DFT results

r²SCAN+U gives CuZn3W4O16 in P2 a distance to the convex hull of 5 meV/atom and a crystal density of 7.89 g cm⁻³.
r²SCAN gives Na2LiMnAs2 in Ibam an average Bader volume of Na of 10.4 Å³, an average Bader volume of Li of 3.6 Å³, an average Bader volume of Mn of 14.6 Å³ and an average Bader volume of As of 42.7 Å³.
r²SCAN+rVV10 predicts that RbGaGeSe3 in Cmcm has an absolute value of eQV_zz/h at the gallium nucleus of 28.2 MHz, a highest zero-field quadrupole resonance frequency of the Ga nuclei of 14.4 MHz, a main component V_zz of the EFG tensor at Ge of 1.47 ×10²¹ V/m², an asymmetry parameter η of the Ge EFG tensor of 0.46, an absolute value of eQV_zz/h at the germanium nucleus of 6.95 MHz and a highest zero-field quadrupole resonance frequency of the Ge nuclei of 1.14 MHz.
r²SCAN+rVV10 predicts that TaV3Se8 in R-3m has a main component V_zz of the EFG tensor at Ta of -16.4 ×10²¹ V/m², an asymmetry parameter η of the Ta EFG tensor of 0.00, an absolute value of eQV_zz/h at the tantalum nucleus of 1254 MHz, a highest zero-field quadrupole resonance frequency of the Ta nuclei of 269 MHz, a main component V_zz of the EFG tensor at V of 2.63 ×10²¹ V/m² and an asymmetry parameter η of the V EFG tensor of 0.42.
r²SCAN predicts that Zr2FeAs in P21/m has an electronic density of states at the Fermi level N(E_F) of 0.52 per eV per atom.
r²SCAN predicts that DyRuAsO in P4/nmm has an unscreened Drude plasma frequency ħω_p of 2.83 eV, a minimum unscreened plasma energy over polarizations of 0.42 eV, a lowest plasmon excitation energy of 17.00 eV, an α_s (opaque sample) of 60 %, a T_lum (film thickness 10 nm) of 25 % and a width of the hyperbolic region of 0.35 eV.
r²SCAN predicts that Hf5ZrIn6 in Immm has a cell volume per atom of 21 Å3/atom.
r²SCAN gives Sr6Ga5 in Immm a d ln μ/d ln V of the magnetic moment μ of 2.03 and a bulk modulus B of 27.1 GPa.
r²SCAN gives Zr4MoIn3 in P4/mmm a Zr 4d electron count per atom (filled states) of 3.1, a mean energy of the filled zirconium 4d states measured from the Fermi level of -1.82 eV, a Mo 4d electron count per atom (filled states) of 5.4, a mean energy of the filled molybdenum 4d states measured from the Fermi level of -1.76 eV, an In 5s electron count per atom (filled states) of 1.1 and a mean energy of the filled indium 5s states measured from the Fermi level of -6.22 eV.
r²SCAN+rVV10 predicts that In2MoO4(TeO3)2 in P21/c has a Te 5s electron count per atom (filled states) of 1.4, a mean energy of the filled tellurium 5s states measured from the valence band edge of -7.98 eV, a Te 5p electron count per atom (filled states) of 1.8, a mean energy of the filled tellurium 5p states measured from the valence band edge of -4.30 eV, an O 2p electron count per atom (filled states) of 4.9 and a mean energy of the filled oxygen 2p states measured from the valence band edge of -2.75 eV.
r²SCAN predicts that SrCa2PdN in P4/mmm has a lightness in the CIE L*a*b* color space of 67, a CIELAB a* of 0.00, a b* (CIELAB color) of -2 and a CIELAB chroma of 2.
r²SCAN gives Cu3O2(BO3) in P21/c a distance to the convex hull of 28 meV/atom, an E_coh of 4.78 eV per atom and a crystal density of 5.20 g cm⁻³.
r²SCAN+rVV10 gives RbIn2AcI6 in R3 a calculated band gap of 2.8 eV.
r²SCAN+U predicts that BaMnB2O5 in P21/c has a Bader partial charge averaged over Ba sites of 1.66 e, a Bader partial charge averaged over Mn sites of 1.53 e, a Bader partial charge averaged over B sites of 2.40 e and a Bader partial charge averaged over O sites of -1.60 e.
r²SCAN gives Sr2NiZn2As3 in P63/mmc an electronic density of states at the Fermi level N(E_F) of 0.31 per eV per atom.
r²SCAN gives Mg2RuSi in P63/mmc an average Bader volume of Mg of 6.5 Å³, an average Bader volume of Ru of 34.1 Å³ and an average Bader volume of Si of 20.1 Å³.